- tetragonal Hg$_{5}$SeTe$_{4}$ (space group I-4, tetragonal): N12 calculated gap between the highest occupied and lowest unoccupied levels 0.000 eV
- tetragonal NbNi$_{4}$Al$_{5}$ (space group P4/mmm, tetragonal), neutral Ni-site vacancy (VNi) (site 1 of 2), 40-site supercell, all Δμ = 0 relative to the elemental phases: r²SCAN ΔE$_{f}$ 1.17 eV
- Mg2CdHgSe4 (space group P3m1), (11-20) surface, 4.3 Å film: N12 E$_{vac}$ − E$_{CBM}$ 3.39 eV
- Ba5ZnCd5 (space group Amm2): HSE06 (remark: doubtful: it includes the strain energy of another functional's geometry) excess enthalpy over a mechanical mixture of P-6m2 Ba$_{5}$Zn$_{6}$ and P-6m2 Ba$_{5}$Cd$_{6}$ 2.411 meV per atom
- BaSr$_{2}$FeO$_{5}$, film, in (010) orientation,, ~12 Å thick, indexed on the ordered crystal's axes, outermost O replaced by Se: HSE06 magnetic moment 0.55 μB/atom
- monoclinic PbBiO$_{2}$F (space group P2$_{1}$/m, monoclinic), Sn replacing Pb (SnPb), substitution level 1/6: HSE06 (remark: doubtful: it includes the strain energy of another functional's geometry) substitution energy E$_{sub}$ -0.17 eV
- trigonal ZrMoSeTe$_{3}$ (space group P3m1, trigonal), I replacing Te (ITe) (site 3 of 3), substitution level 1/12: HSE06 (remark: doubtful: it includes the strain energy of another functional's geometry) substitution energy E$_{sub}$ -0.35 eV
- orthorhombic Ni$_{2}$AgIn$_{3}$ (space group Cmmm, orthorhombic), Au replacing Ag (AuAg), substitution level 1/6: PBEsol density of states within about 0.4 eV of the Fermi energy 0.459 states/eV per atom